Computed values

Within DFT (r2SCAN), a carbon substitutional on oxygen next to a hydrogen interstitial in alpha-aluminium oxide (charge +1, C1 symmetry, local vibrational mode: the 2nd highest of 3, a bend or wag of H across its bond to C) is found to have a harmonic vibrational wavenumber of 1238 cm⁻¹ and an ω_harm (defect H → D) of 920 cm⁻¹.
the aqueous cleavage of the Si-N bond of Si(NHSiH3)2(NH2)-NH2 (a cluster model of silicon nitride) by water (3 further explicit waters, in pure water, associative path) was studied in DLPNO-CCSD(T)/CBS//B3LYP-D4 plus ωB97M-V/SMD solvation (remark: this method missed its lab check; ωB97M-V's Si-N barriers are far below those from measured etch rates), where its ΔG‡(25 °C, largest rise from reactants or any earlier minimum) equals 91.8 kJ/mol and its log10 of the Eyring rate constant per bond (s⁻¹) in pure water at 25 °C equals -3.3.
A C atom (bonded to H, 2 C and Ru; C-C 1.41 Å, C-Ru 2.25 Å; one of 6 alike) of intact adsorbed (benzene)(1,3-cyclohexadiene)ruthenium on 0.25 ML O(hcp)/Ru(0001)-(2×2) (surface coverage 0.99 nm⁻²) was studied in r2SCAN+rVV10, where its C-H bond distance equals 1.08 Å and its vertical position with respect to the top non-H surface atom prior to adsorption equals 3.9 Å.
A (110) slab of NiSi₂ (nickel disilicide) (fluorite structure, unreconstructed, terrace ending in a whole Si-Ni-Si layer, vicinal to (111), second lowest-energy edge termination in PBEsol at midway chemical potentials, whose least coordinated atom is Ni with 4 neighbours, with 1 fewer Si atom per period than the crystal and its terraces would have) was studied in LDA on rescaled PBEsol geometries (remark: not checked against measurements), where its surface energy γ (chemical potentials midway between the pure elements' limits) equals 2.2 J/m^2.